Computed values

With PBE, we obtain for LaNiZn (space group P-62m) a volume of 20 Å³ per atom. Calculations on InGa5Al2P8 (space group I-4, #82) with GFN1-xTB (tight binding) yield a shear modulus (Hill average) of 36.22 GPa, a Young's modulus (Hill average) of 92.87 GPa, a highest zone-centre vibration of the computed cell of 399.9 cm⁻¹, a Poisson's ratio (Hill average) of 0.282, a Vickers hardness (empirical estimate) of 5.469 GPa and a longitudinal speed of sound in a polycrystal of 5.813 km/s. With LDA, we obtain for Mo2N (space group R-3m) a lattice constant a of 2.858 Å, a lattice constant c of 14.69 Å, a density of 9.870 g/cm³, a mean distance to the nearest neighbour of 2.115 Å and a shortest distance between two atoms of 2.115 Å. In experiments on Mo2N (fcc, Fm-3m), the density is 9.46 g/cm³. Calculations on a slab model of the (001) surface of strontium dihydride (SrH2) (film thickness ~14 Å) with PBE+D3(BJ) yield a calculated smallest direct gap of 3.167 eV. With PBE+D3(BJ), we obtain for a 2D form of tungsten sulfide selenide (WSeS) (space group C2/m, #12) (layer count 4) a cleavage energy of 0.6 J/m². With PBE+D3, we obtain for a neutral Te-on-S antisite in Zn3SSeTe (space group P3m1) (24-atom cell, from the pure elements) (remark: doubtful: it includes the strain energy of another functional's geometry) a defect formation energy of 0.8 eV. With PBEsol, we obtain for the (001) face of rock-salt stannous selenide (d_slab = 12.0 Å) a calculated smallest direct gap of 0.448 eV. When bulk SnSe (Pnma) is measured, the smallest direct gap is 1.3 eV (bulk). Calculations on the (10-10) face of hcp nickel (d_slab = 8.5 Å) with PBEsol yield a mean distance to the nearest neighbour of 2.398 Å, a distance between the film's outermost nuclei of 6.817 Å and a shortest distance between two atoms of 2.374 Å. Calculations on a neutral Y vacancy in YRh2 (space group Fd-3m) (24-atom cell, Rh-rich) with PBE (remark: doubtful: it includes the strain energy of another functional's geometry) yield a defect formation energy of 0.5 eV. With PBE+D3(BJ), we obtain for In3Ga3S2Se4 (space group Cm, #8) a mean distance from Ga to its 4 nearest neighbours of 2.509 Å. Calculations on Th2O2SeS (space group P4mm, #99) with SevenNet-0 (machine-learned potential) yield a volume of 19 Å³ per atom. Calculations on neutral antisite Hf on the Cd sublattice in cadmium hafnate (CdHfO3) (space group R32, #155) (30-atom simulation cell, with respect to the elemental phases) with SevenNet-l3i5 (machine-learned potential) yield a defect formation energy of -3.5 eV. Calculations on a Sc atom occupying a Zr lattice site in Zr4H7O (space group P-43m, #215) (1-in-8 replacement) with PBEsol (remark: doubtful) yield a density of states within about 0.4 eV of the Fermi level of 0.218 states/eV per atom. With PBE, we obtain for a W atom occupying a Nb lattice site in TiNbGe2Si2 (space group C2, #5) (with 25% tungsten) a density of states within about 0.4 eV of the Fermi level of 0.357 states/eV per atom. Calculations on a Ga atom occupying a Cd lattice site (next to 6 Se) in Cd2SnSSe2 (space group P3m1, #156) (with 25% gallium) with PW91 yield a density of states within about 0.4 eV of the Fermi level of 0.205 states/eV per atom. With PBE, we obtain for a neutral Nb vacancy in NbWS4 (space group P-6m2) (24-atom cell, from the pure elements) (remark: doubtful: it includes the strain energy of another functional's geometry) a defect formation energy of 5.4 eV. With PBE, we obtain for Ga3AlN3As (space group P3m1, #156) a lattice constant a of 3.388 Å and a lattice constant c of 11.39 Å. With PBE, we obtain for the (11-20) face of N-phase sodium metaniobate (d_slab = 5.4 Å) (remark: doubtful: it includes the strain energy of another functional's geometry) a surface energy of 0.7 J/m². Calculations on AuCu3-type LaPd3 with PBEsol yield an energy of formation of -0.8 eV per atom. Calculations on a Zr atom occupying a Hf lattice site (site 4 of 5) in HfSSe (space group P3m1, #156) (1-in-15 replacement) with PBE+D3(BJ) yield a lattice constant a of 3.656 Å, a lattice constant c of 29.61 Å, a mean distance from the doped site to its 6 nearest neighbours of 2.672 Å and a change in volume per atom of 0.053 %. With PBE, we obtain for magnesium monoxide (MgO) (remark: doubtful: it includes the strain energy of another functional's geometry) an energy of formation of -2.7 eV per atom. Experiment gives it a formation enthalpy of -3.118 eV/atom (NaCl type, 298 K). Calculations on SnPbSe2 (space group P4/mmm, #123) with LDA yield an energy of mixing from PbSe and SnSe in the Fm-3m structure of 3.704 meV/atom. With LAK, we obtain for a Cl atom occupying a P lattice site in In2TeP (space group R-3m, #166) (1-in-7 replacement) a density of states within about 0.4 eV of the Fermi level of 0.254 states/eV per atom. With HSE06@PBE, we obtain for a neutral Se vacancy (next to 2 Bi and 1 Sb) in a sheet of BiSbSe3 (20-atom cell) a calculated widest gap near the Fermi level of 0.597 eV and a calculated gap between filled and empty levels of 0.597 eV.